DFT results

| compound | system | method | remark | result |
|---|---|---|---|---|
| SrHfO3(010) [Pnma] on Pt(100) [Fm-3m] | - | r²SCAN+rVV10 | this method missed its lab check | bulk static εzz of the film material (z along the film normal) 29.0; optical dielectric constant of the film's bulk crystal along the film normal 4.09 |
| I4/mcm BaTe2(100) on Fm-3m PbSe(111) | - | r²SCAN+rVV10 | - | ideal work of separation 0.50 J m⁻²; minimum atom–atom distance between film and substrate 3.22 angstrom; interface dipole Δ 0.21 eV |
| CuSe2(010) [Pnnm] contact to Ba3SiO5(112) [I4/mcm] | - | r²SCAN+rVV10 with HSE06 band edges | this method failed a lab check: a barrier's change between two metals on one substrate | electron injection barrier 4.45 eV; hole injection barrier 0.49 eV |
| IrSi(001)/Si(111) contact with C dopant atoms on interfacial Si sites | 1.3×10¹⁴/cm² | HSE06 | another sort of site lies lower; the contact is strongly strained; an idealized interface; the same calculation in r2SCAN failed its lab check | segregation energy relative to bulk silicon -0.68 eV; ΔE_seg (IrSi bulk → interface) -3.44 eV; ΔE for impurity transfer (bulk Si → bulk IrSi) 2.75 eV |
| Pmc21 AlInN2(010) [wurtzite (10-10)] on Fm-3m LaN(100) | - | r²SCAN+rVV10 with HSE06 band edges | - | barrier height for holes going from AlInN2 to LaN -1.07 eV; barrier height for electrons going from LaN to AlInN2 0.80 eV |
| Ga0.4375In0.5625P/Ge0.90625Si0.09375 interface, coherently strained to (110)-oriented Ge | - | HSE06 + spin-orbit coupling | this method failed a lab check: barrier for electrons | barrier height for electrons going from Ga0.4375In0.5625P to Ge0.90625Si0.09375 -0.187 eV |
| P substituting for Si at the C54-TiSi2(111)/Si(001) interface | 0.56×10¹⁴/cm² | r2SCAN | the reference site may not be converged; an idealized interface; this method failed its lab check | segregation energy relative to bulk silicon -1.02 eV; E_interface − E_bulk(C54-TiSi2) of the dopant -0.29 eV |
| two-layer RhSe | - | r²SCAN+rVV10 | - | kn 75.2 GPa/nm; interlayer shear force constant per unit area 40.5 GPa/nm; spacing between the closest atomic planes of the two layers 2.146 angstrom |